Calculated properties

We ran r2SCAN+rVV10 on Cd(C₆H₆PO₂)Cl·H₂O [C2/c, no. 15] and found that its formation energy is -0.60 eV/atom.